First-principles data

tungsten diselenide, W knock-on, 2H polytype, bonded to 6 Se, 150-atom cell at 0 K, at r2SCAN+rVV10's lattice, kicked along [-1 0.52 0.48 0.11], 36° from pointing at a bonded neighbour, on a line that passes 0.9 Å from the W atom 3.2 Å ahead
functional: r2SCAN molecular dynamics
remark: not checked against measurements; from the kinematics of one head-on collision with a free atom
E_min of H ions to transfer Ed (any surviving defect): 2260 eV
E_min of He ions to transfer Ed (any surviving defect): 589 eV
E_min of B ions to transfer Ed (any surviving defect): 234 eV
E_min of F ions to transfer Ed (any surviving defect): 145 eV
E_min of Ar ions to transfer Ed (any surviving defect): 83.7 eV
E_min of As ions to transfer Ed (any surviving defect): 59.7 eV

tungsten disulfide, S knock-on, 2H polytype, bonded to 3 W, 150-atom cell at 0 K, at r2SCAN+rVV10's lattice, kicked about 3° off [000-1], 128° from pointing at a bonded neighbour, on a line that passes 0.2 Å from the W atom 4.7 Å ahead
functional: r2SCAN molecular dynamics
remark: not checked against measurements; not every stronger kick left damage; from the kinematics of one head-on collision with a free atom
E_min of H ions to transfer Ed (any surviving defect): 73.5 eV
E_min of He ions to transfer Ed (any surviving defect): 22.0 eV
E_min of B ions to transfer Ed (any surviving defect): 11.5 eV
E_min of F ions to transfer Ed (any surviving defect): 9.30 eV
E_min of Ar ions to transfer Ed (any surviving defect): 8.80 eV
E_min of As ions to transfer Ed (any surviving defect): 10.4 eV

molybdenum disulfide, Mo knock-on, 2H polytype, bonded to 6 S, 150-atom cell at 0 K, at r2SCAN+rVV10's lattice, kicked along [1 -0.71 -0.29 -0.73], 24° from pointing at a bonded neighbour, on a line that passes 1.0 Å from the S atom 2.2 Å ahead
functional: r2SCAN molecular dynamics
remark: not checked against measurements; from the kinematics of one head-on collision with a free atom
E_min of H ions to transfer Ed (any surviving defect): 479 eV
E_min of He ions to transfer Ed (any surviving defect): 128 eV
E_min of B ions to transfer Ed (any surviving defect): 54.1 eV
E_min of F ions to transfer Ed (any surviving defect): 35.7 eV
E_min of Ar ions to transfer Ed (any surviving defect): 23.7 eV
E_min of As ions to transfer Ed (any surviving defect): 20.0 eV